DFT results

* In3Ni3Pd2 [#189]: r2SCAN density of states within about 0.2 eV of the Fermi level 0.464 states/eV per atom
* MgNiTh2N4 [Pmm2]: PBEsol lowest optical phonon at the zone centre (negative if imaginary) 72.55 cm⁻¹